Calculated properties

compound; case; functional; ground-state Bader charge of C [e]; Bader charge on core-ionised C, counting the hole's positive charge [e]; ΔN_Bader of the adsorbate (core-hole state minus ground state, overestimates charge transfer)
bare, unpassivated (100) MgO; "C atom (bonded to 3 H and Al; one of 2 alike) of intact adsorbed AlMe2(OiPr), surface coverage 0.71 nm⁻²"; r2SCAN on r2SCAN+rVV10 geometries; -0.63; -1.36; 0.10